Simulation summary

According to r2SCAN+rVV10, the reaction Al* + 3 F* + 2 HNMe2(g) → Al vacancy + AlF(NMe2)2(g) + 2 HF(g) at a top Al atom (originally bonded to 3 O and 3 F) on fluorinated α-Al$_2$O$_3$(0001) with 15.3 F/nm² (1.37 nm² slab cell) (remark: this method missed its lab check on which materials etch) has a net reaction energy per atom removed of 6.87 eV.
At the rev-vdW-DF2 level, interstitial O at the coincidence interface of tetragonal MoSi2(110) with two sheets of graphene (one solute atom per 0.71 nm², matched at 4:13 surface cells, rotated by 13.9°, graphene strained by 2.1% and 1.8%) (remark: the same calculation in r2SCAN missed its lab check; an idealized interface, with no sites tried inside the graphene) shows a solute-induced change in the work of separation per solute atom in the Rice-Wang model, solute on the MoSi$_2$ side after fracture (negative = embrittling) of -0.30 eV.
At the ωB97M-V//ωB97X-D3(BJ) level, removal of one neutral chlorine atom from TaCl$_4$(NC$_4$H$_8$)⁺ in vacuum to leave TaCl$_3$(NC$_4$H$_8$)⁺ (ligand: pyrrolidino) (remark: not checked against measurements) shows a dissociation energy at 0 K of 1.82 eV.
According to r²SCAN, monoclinic (P21/c) Hf$_{0.5}$Zr$_{0.5}$O$_2$ where Gd and Ce occupy 12.5% and 6.25% of the cation sites and compensating vacancies occupy 3.12% of the O sites (fully relaxed, single Hf$_{13}$Zr$_{13}$Gd$_4$Ce$_2$O$_{62}$ SQS) (remark: not checked against measurements) has an average ion-clamped dielectric constant ε$_∞$ of 4.70.
At the r²SCAN level, a substitutional Sn impurity at the Ge site in zinc-blende GeSi in F$\bar{4}$3m, no. 216 (ordered structure, neutral charge state) shows a Sn displacement from the ideal lattice site of 0.00 angstrom.
According to ωB97M-V//ωB97X-D3(BJ), gaseous LaMeCl2 (name: dichloro(methyl)lanthanum) (remark: not checked against measurements) has a vertical ionization potential of 9.00 eV, an IP_ad of 8.15 eV, an EA_vert of 0.99 eV, an adiabatic electron affinity (AEA) of 1.07 eV and a vertical electron detachment energy of the anion of 1.17 eV.
At the r2SCAN+rVV10//rev-vdW-DF2 level, the reaction Ti(CH3CH(CH3)O)(NH3)* → Ti(CH3CH(CH3)O)* + NH3* on N/Ti-terminated TiN(100) (remark: this method puts whole depositions too far uphill) shows an energy of reaction with all species adsorbed separately of 0.22 eV.
At the ωB97M-V//ωB97X-D3(BJ) level, gaseous CHF=CF (name: 1,2-difluorovinyl radical) shows a C 2p character of the orbital vacated on vertical ionization of 70 %, a F 2p character of the orbital vacated on vertical ionization of 24 %, an ionized-orbital character not attributable to occupied free-atom shells (vertical ionization) of 6 % and an RMS radius of the orbital vacated by vertical ionization of 1.3 angstrom.
According to HSE06-D3(BJ)//r2SCAN+rVV10, the etch step *Al + *OH + HF(g) + HF(g) → *Al-F + HF(g) + H2O(g) (HF turning OH into H2O, with a second HF as the proton's relay) on AlN(0001), with OH on three in four of the top Al atoms and H2O on the rest (1.00 nm² cell) (remark: not checked against measurements; a higher saddle may lie on the way; other bonds change too; the polar slab has an unscreened field; the saddle covers only a later part of the step; the saddle covers only part of the step; the surface is metastable, as it has a lower form) has a backward activation energy E$_a$,b (adsorbed products as reference) of 0.68 eV.
At the r²SCAN level, an O vacancy holding one H in amorphous In-Ga oxide (In:Ga = 3:1) (q = 0, H–Ga = 1.54 Å, nearest O at 2.27 Å from H) (remark: a learned potential made the glass) shows a Bader charge on H of -0.38 e.
At the ωB97X-D3(BJ) level, the transition state of the gas-phase reaction HfCp2Cl2 + SiH(OSiH3)3 → Hf(Si(OSiH3)3)Cp2Cl + HCl (singlet path; second reactant: a molecular model of a hydride; surface modeled: silica) shows a r_H–Cl (forming bond) of 1.51 angstrom and a Mayer's bond order for the nascent hydrogen-chlorine bond of 0.47.
At the harmonic transition-state theory on r2SCAN+rVV10//rev-vdW-DF2 level, the reaction Ir(CH2CHCH2)* + H* → Ir* + CH3CHCH2* on Al/Ir-terminated IrAl(110) (remark: the same calculation in rev-vdW-DF2 missed its lab check on barriers; a much lower path may exist) shows a log10 of the site-normalized forward rate constant in s⁻¹ at unit coverages, 200 °C of -2.9, a log10 of the site-normalized forward rate constant in s⁻¹ at unit coverages, 300 °C of -0.3, a log10 of the site-normalized forward rate constant in s⁻¹ at unit coverages, 400 °C of 1.5 and a log10 k$_b$ (s⁻¹ per site, unit coverages) at 300 °C of 9.1.
According to PBE0-D3(BJ)//ωB97X-D3(BJ), the gas-phase dissociative electron attachment e⁻ + SiMe3(OtBu) → SiMe2(OtBu) + CH3⁻ (remark: not checked against measurements) has a thermochemical threshold E$_{th}$(0 K) of 3.86 eV.
According to r2SCAN-D4/SMD//B3LYP-D4, the aqueous oxidation of the Si-Si bond of SiH-Si across the dimer of a nine-atom cage cut from Si(100) and capped with H (a cluster model of silicon) by HO2⁻ (3 additional explicit waters, etchant concentration 1 mol L⁻¹, via a stepwise oxidation mechanism, not the lowest route located) (remark: this method missed its lab check) has an activation free energy at 25 °C (largest rise from the reactants or any earlier minimum) of 29.6 kJ mol⁻¹.
According to PW6B95-D3(BJ)//ωB97X-D3(BJ), the gas-phase reaction HfI4 + cyclo[OSiH2OSiH2] → Hf(OSiH2OSiH2I)I3 (second reactant: a molecular model of a siloxane ring of two Si; surface modeled: silica) (remark: not checked against measurements) has a ΔH‡(298 K) relative to separated reactants on the singlet surface of -47.2 kJ mol⁻¹.
According to rev-vdW-DF2//r2SCAN+rVV10, the reaction [C5H7O2]* + Ru(chd)(CO)3 → [C5H7O2]Ru(chd)(CO)2* + CO (Ru(chd)(CO)3 = tricarbonyl(1,3-cyclohexadiene)ruthenium) at a full inhibitor layer of acetylacetone (enol) (bound by Hacac → C5H7O2* + ½ H2; 2.5 per nm²), less one molecule per cell, on bare Ru(0001) surface (in-plane cell area 1.57 nm²) (remark: not checked against measurements; an unconfirmed saddle) has a ΔE$_{TS}$ (vs. separated reactants) of -0.08 eV and an E$_{TS}$ − E$_{IS}$, with the adsorbed state as initial state (IS) of 2.53 eV.
According to LAK on r2SCAN geometries, a Zn atom (bonded to 4 O; to 5 O without the defect; 2.32 Å from the defect) at an O vacancy (charge +2; the missing O was bonded to 1 In and 3 Zn; nearest metals Zn at 2.0 Å, Zn at 2.0 Å, Zn at 2.3 Å, In at 2.4 Å and In at 3.3 Å) in amorphous In-Ga-Zn-O (In:Ga:Zn = 1:1:2) (remark: such values missed their lab check; a learned potential made the glass; includes a lasting rearrangement of the glass; the sign means little, as η is near 1) has a ⁶⁷Zn C_Q of 16.4 MHz.
According to HSE06-D3(BJ)//r2SCAN+rVV10, the etch step (*O)(*Si)(*SiH)SiH + H(g) → (*O)(*Si)SiH2 + *SiH• (H• breaking the Si-Si dimer bond; O inserted in one of its back bonds) on Si(100) 2×1 with both atoms of every dimer bearing one H (1.18 nm² slab cell) (remark: not checked against measurements) has an energy of the product relative to the separated reactants of -1.36 eV.
According to GGA-PBEsol, Pca2₁ Hf$_{0.5}$Zr$_{0.5}$O$_2$ with 3.12% Gd on cation sites and 1.56% F on anion sites (fully relaxed, single Zr$_{16}$Hf$_{15}$GdO$_{63}$F SQS) (remark: not checked against measurements) has an average ion-clamped dielectric constant ε$_∞$ of 5.28.
According to LAK + Landauer transport, the ($\bar{6}$ 6 7)/($\bar{7}$ 7 5) asymmetric tilt grain boundary with a 12.7° misorientation about [110] in fcc Cu (remark: the same calculation in r2SCAN missed its lab check; a lower structure may exist; may depend on the cell's size) has a resistance-area product of 0.138 fΩ m², an average electron reflection coefficient, incident from the ($\bar{6}$ 6 7) grain of 13.1 %, an average electron reflection coefficient, incident from the ($\bar{7}$ 7 5) grain of 13.5 % and a Landauer–Büttiker conductance per unit area of 0.9660 ×10¹⁵ S/m².
According to scalar-relativistic r2SCAN, a free pair of neutral calcium and mercury atoms (lowest-lying electronic state obtained) has a HOMO level at 2.2 Å separation of -3.01 eV, a HOMO level at 2.4 Å separation of -2.85 eV, a HOMO level at 2.6 Å separation of -3.38 eV, a HOMO level at 2.8 Å separation of -3.46 eV, a HOMO level at 3 Å separation of -3.54 eV and a HOMO level at 3.25 Å separation of -3.62 eV.
According to vdW-DF2, RuCpEt(CO)2 adsorbed on Mo(110), with half a layer of O in threefold hollows (2×1) (molecularly adsorbed at 0.89 per nm²) has a shortest bond from adsorbate O to surface Mo of 2.27 angstrom.
According to r2SCAN ΔSCF, N on Se's site next to a vacancy of Se in 2H-WSe2 in P63/mmc (2H polytype, at the measured lattice, charge +1, atom: N with 3 W at 1.95 Å, part of the defect) (remark: such values missed their lab check) has a N 1s core-level shift with respect to N_Se in the -1 charge state of 2.26 eV, an initial-state N 1s binding-energy shift with respect to the N_Se defect with charge -1 of 2.06 eV and a final-state relaxation contribution to the N 1s BE shift (reference: N on the Se sublattice at charge -1) of 0.20 eV.
According to HSE, Pt5HgP in P4/mmm (r2SCAN structure) has an areal ballistic conductance for transport normal to the (001) plane of 0.386 ×10¹⁵ S/m², an areal ballistic conductance for transport normal to the (100) plane of 0.463 ×10¹⁵ S/m², an areal ballistic conductance for transport normal to the (110) plane of 0.454 ×10¹⁵ S/m², an areal ballistic conductance for transport normal to the (101) plane of 0.459 ×10¹⁵ S/m² and an areal ballistic conductance for transport normal to the (111) plane of 0.460 ×10¹⁵ S/m².
At the HISS level, a substitutional In impurity at the Zr site in baddeleyite (zirconia) (spin magnetic moments of 1 and 0 μB in charge states 0 and -1, respectively) (remark: the same atoms are lower as another defect; from an extrapolated curve; such barriers missed their lab check, and real ones can be far lower) shows an electron capture barrier from Marcus theory (initial charge state 0) of 2.20 eV.
According to harmonic transition-state theory on RPBE//rev-vdW-DF2, the Langmuir–Hinshelwood step Rh(CH$_2$CHCH$_2$)$_3$* + O* → Rh(CH$_2$CHCH$_2$)$_2$* + CH$_2$CHCH$_2$O* on the (111) surface of Rh precovered with 10.2 O per nm² (slab cell with a surface area of 1.57 nm²) (remark: only an estimate, as no saddle converged; may be too fast, as any rise to the separated fragments isn't counted) has a log10 of the site-normalized forward rate constant in s⁻¹ at unit coverages, 200 °C of 5.7, a log10 of the site-normalized forward rate constant in s⁻¹ at unit coverages, 300 °C of 7.0 and a log10 of the site-normalized forward rate constant in s⁻¹ at unit coverages, 400 °C of 8.0.
According to HSE, a substitutional Mg impurity at the Si site in 4H-silicon carbide (4H polytype, charge +1, spin 3/2, on the quasi-cubic site of Si, about C3v symmetry, nucleus: Mg with 4 C at 2.11 to 2.16 Å, part of the defect, 2.11 Å from the atom with the most spin) (remark: the isotropic part lacks core polarization) has an A$_{iso}$(²⁵Mg) of 11.5 MHz and a ²⁵Mg axial hyperfine parameter b (A∥ = a + 2b) of 0.07 MHz.
According to GGA-PBEsol, rock salt ZnO with uncompensated vacancies on 6.25% of the O sites (Zn$_{48}$O$_{45}$ cell at its equilibrium lattice parameters) (remark: the same calculation in r2SCAN+rVV10 missed its lab check; an electronic state is unsure) has an energy difference from the wurtzite phase, E − E$_{wurtzite}$ of 247.9 meV per formula unit.
According to a collision-limit estimate on ωB97M-V//PBE0-D3(BJ), the gas-phase reaction Ba(OtBu)2 → Ba(OtBu) + OtBu (remark: not checked against measurements) has a log10 of the upper limit to the high-pressure-limit rate constant (s⁻¹) at 200 °C of -26.3, a log10 of the upper limit to the high-pressure-limit rate constant (s⁻¹) at 300 °C of -18.5 and a log10 of the upper limit to the high-pressure-limit rate constant (s⁻¹) at 400 °C of -13.1.
According to rev-vdW-DF2, VCl5 in P-1 (remark: has imaginary modes) has a maximum phonon frequency without LO-TO splitting of 432 cm⁻¹, a ZPE of 0.035 eV atom⁻¹ and a vibrational contribution to the molar entropy at 298 K, per mole of formula units of 206.2 J/(mol K).
At the rev-vdW-DF2//PBE0-D3(BJ) level, the gas-phase reaction cyclo[C(CH(CH3)2)CH2CH2C(CH3)CHCH] → cyclo[C(C(CH2)(CH3))CH2CH2C(CH3)CHCH] + H2 (remark: not checked against measurements) shows a heat of reaction, ΔH, at 298 K of 89.0 kJ mol⁻¹.
According to PBEsol on r2SCAN geometries, 1/2[1$\bar{1}$1](110) slip in NiGa in Pm$\bar{3}$m, no. 221 (remark: not checked against measurements; the energy rises all the way to the end) has a γ$_{us}$ (normal relaxation only) of 521 mJ/m².